DFT results

Q: What does transition-state theory on rev-vdW-DF2//r²SCAN+rVV10 give for bis(ethylcyclopentadienyl)ruthenium adsorbed on a full inhibitor layer of N,N-dimethylaniline (bound by PhNMe2 → C8H10N* + ½ H2; 2.2 per nm²), less one molecule per cell, on TiN (100), bare (1.78 nm² periodic slab model) (remark: not checked against measurements; its electronic state is in doubt; with estimated vibrations)?
A: The Arrhenius activation energy of molecular desorption (250 °C) is 1.09 eV, the log10 of the rate constant of molecular desorption in s⁻¹ (150 °C) is 5.2, the log10 of the rate constant of molecular desorption in s⁻¹ (250 °C) is 7.8 and the log10 of the rate constant of molecular desorption in s⁻¹ (350 °C) is 9.4.

Task: estimate the HSE06 result for Pd_S in free-standing monolayer 1T-SnS$_2$ (remark: a hybrid suits the metal reservoir poorly; not checked against measurements).
Answer: formation energy when neutral (from fcc Pd and α-S) 1.44 eV

Task: estimate the HSE06 on r²SCAN geometries result for an O atom (neighbours Zn at 1.97 Å (which has 3 O), Zn at 2.00 Å (4 O), Zn at 2.09 Å (4 O), In at 2.10 Å (5 O); 2.43 Å from the defect) at an O vacancy (charge 0; the missing O was bonded to 2 In and 2 Zn; nearest metals Zn at 1.7 Å, In at 2.0 Å, Zn at 2.3 Å, In at 2.5 Å and In at 3.2 Å) in amorphous In-Ga-Zn oxide (In:Ga:Zn = 3:1:2) (remark: such values missed their lab check; a learned potential made the glass; it may ionize in a larger cell; the sign means little, as η is near 1).
Answer: quadrupole coupling C_Q of ¹⁷O 2.45 MHz and field-gradient asymmetry η 1

Task: estimate the RPBE//PBE0-D3(BJ) result for the gas-phase reaction Si(CH3)3(N(C(CH3)(NCH3))(CH3)) → Si(CH2)(CH3)(N(C(CH3)(NCH3))(CH3)) + CH4 (remark: not checked against measurements).
Answer: reaction enthalpy at 298 K 124.7 kJ/mol